DFT results

| compound | space group | case | theory | remark | result |
|---|---|---|---|---|---|
| structurally amorphous Ti<sub>80</sub>Si<sub>20</sub> | - | generated by the melt-quench method, ionic motion neglected | PBEsol + Kubo-Greenwood | the same calculation in r2SCAN missed its lab check on glasses; a learned potential made the glass | ρ<sub>0</sub> 171 micro-ohm cm |
| WC | P-6m2 | randomly placed Si atoms on W sites, 5.9 per 100 lattice sites, or 12% of the W sites, atoms at rest, averaged over directions | LDA + Kubo-Greenwood on PBEsol geometries | not checked against measurements; the true value may be far higher, owing to localization; some light atoms bonded to each other | residual electrical resistivity 374 micro-ohm cm; concentration-normalised residual resistivity of the defects 64 μΩ cm per % of sites |
| structurally amorphous Ta<sub>36</sub>Si<sub>24</sub>N<sub>40</sub> | - | generated by the melt-quench method, ionic motion neglected | r2SCAN + Kubo-Greenwood on PBEsol geometries | this method missed its lab check on glasses; the true value may be far higher, owing to localization; such Si-rich glasses come out far too low; a learned potential made the glass | ρ<sub>0</sub> 348 micro-ohm cm |
| CoSi<sub>2</sub> | Fm-3m | randomly distributed substitutional P on Si sites, concentration 18% on the silicon sublattice, 12.1 per 100 sites overall, frozen ions, orientationally averaged | LDA + Kubo-Greenwood on PBEsol geometries | not checked against measurements; the extrapolation to zero broadening is over 20% unsure | residual electrical resistivity 10.4 micro-ohm cm; concentration-normalised residual resistivity of the defects 0.86 μΩ cm per % of sites |
| TiAl | P4/mmm | antisite disorder, long-range order parameter 0.49, where 1 is ordered and 0 random, atoms at rest, averaged over directions | PBEsol + Kubo-Greenwood | not checked against measurements | residual electrical resistivity 151 micro-ohm cm |
| CuAl | C2/m | site-exchange disorder, S<sub>LRO</sub> = 0.50, versus 1 for the ordered crystal and 0 for random site occupancy, static ions, orientational average | LDA + Kubo-Greenwood on PBEsol geometries | not checked against measurements; not fully relaxed | residual electrical resistivity 37.8 micro-ohm cm |
| Ta | Im-3m | randomly placed interstitial B atoms, 6.0 per 100 lattice sites, atoms at rest, averaged over directions | r2SCAN + Kubo-Greenwood on PBEsol geometries | not checked against measurements | residual electrical resistivity 34.5 micro-ohm cm; concentration-normalised residual resistivity of the defects 5.8 μΩ cm per % of sites |
| amorphous Ir80C20 | - | melt-quenched, atoms at rest | r2SCAN + Kubo-Greenwood on PBEsol geometries | this method missed its lab check on glasses; some light atoms bonded to each other; not fully relaxed; a learned potential made the glass | ρ<sub>0</sub> 117 micro-ohm cm |
| PtSi | Pnma | randomly located oxygen interstitial defects (O_i), 12.0 defects per 100 lattice sites, static lattice, directionally averaged | LDA + Kubo-Greenwood on PBEsol geometries | not checked against measurements; the perfect host distorts too; part may come from the host's own distortion; the lattice partly rebuilt itself on relaxing; a cell changed shape, which a film might not allow; not fully relaxed | residual electrical resistivity 267 micro-ohm cm; concentration-normalised residual resistivity of the defects 22 μΩ cm per % of sites |
| NiAl | Pm-3m | randomly placed interstitial H atoms, 11.8 per 100 lattice sites, atoms at rest, averaged over directions | PBEsol + Kubo-Greenwood | not checked against measurements | residual electrical resistivity 15.3 micro-ohm cm; concentration-normalised residual resistivity of the defects 1.3 μΩ cm per % of sites |
| Ti | P63/mmc | randomly placed Si atoms on Ti sites, 12.0 per 100 lattice sites, atoms at rest, averaged over directions | PBEsol + Kubo-Greenwood | not checked against measurements | residual electrical resistivity 148 micro-ohm cm; concentration-normalised residual resistivity of the defects 12 μΩ cm per % of sites |
| TiSi2 | Cmcm | randomly placed Ti vacancies, 12.1 per 100 lattice sites, or 36% of the Ti sites, atoms at rest, averaged over directions | LDA + Kubo-Greenwood on PBEsol geometries | not checked against measurements; a cell changed shape, which a film might not allow | residual electrical resistivity 153 micro-ohm cm; concentration-normalised residual resistivity of the defects 13 μΩ cm per % of sites |